Computed values

## Bi2O2Te (space group I4/mmm), +1% uniaxial strain along [110], other dimensions held
HSE06 hybrid DFT results
calculated smallest direct gap: 1.612 eV

## NO2 (space group P-1), at 6 GPa
HSE06+D3 results
calculated smallest direct gap: 3.841 eV

## Fe2Co5Ni (space group I4/mmm)
DFT-LDA results
magnetic moment: 1.55 μB/atom

## AgCl<sub>3</sub> (space group R-3m)
GFN1-xTB (tight binding) results
shear modulus (Hill average): 4.20 GPa
Young's modulus (Hill average): 12.13 GPa
elastic constant C11: 32.80 GPa
elastic constant C12: 24.51 GPa
elastic constant C13: 49.71 GPa

## PdInSb4 (space group P4/mmm), on the lattice of PdAgSb4
TM results
density of states within about 0.2 eV of the Fermi level: 0.532 states/eV per atom

## SnGe<sub>12</sub>Si (space group R3m), at 4 GPa
r2SCAN meta-GGA results
volume: 22.3 Å³/atom

## Si-V, started as Cmcm
MACE-MPA-0 (machine-learned potential) results
energy relative to the P6/mmm structure: 0.00 meV/atom

## NdHgPO (space group R-3m)
MACE-MPA-0 (machine-learned potential) results
formation energy: -1.61 eV/atom

## Ti<sub>3</sub>NbRu<sub>3</sub>Co (space group Amm2)
MACE-MPA-0 (machine-learned potential) results
lowest optical phonon at the zone centre (negative if imaginary): 102.6 cm⁻¹

## CuCd2GaS4 (space group I-42m), -1.5% uniaxial strain along [001]
PBEsol0 results
calculated smallest direct gap: 2.492 eV

## Pb<sub>2</sub>HfZrF<sub>12</sub> (space group C222)
PET-MAD-S 1.6 (machine-learned potential) results
remark: without LO-TO splitting
highest zone-center phonon: 565 cm-1

## Pb4SnSTe4 (space group I4mm)
r²SCAN+rVV10 results
calculated smallest direct gap: 0.243 eV

## MgZn<sub>2</sub>Hg<sub>2</sub>Te<sub>5</sub> (space group Imm2)
r2SCAN meta-GGA results
formation energy: -0.50 eV/atom

## NS2 (space group P42nm), at 4 GPa
HSE06+D3(BJ) results
calculated smallest direct gap: 1.950 eV

## LiCoO2 (space group P63/mmc)
GGA-PBEsol results
density: 5.009 g/cm³
mean distance to the nearest neighbour: 1.961 Å
lattice constant a: 2.809 Å
lattice constant c: 9.498 Å
mean distance from the Li site to its 6 nearest neighbours: 2.125 Å
measured: LiCoO2 (R-3m): density = 5.1 g/cm³

## Co4Zn (space group I4/m), spins 120° spiral
GGA-PBEsol results
remark: doubtful
largest spin moment on one atom: 0.390 μB
energy relative to the parallel start: 139.3 meV per Co atom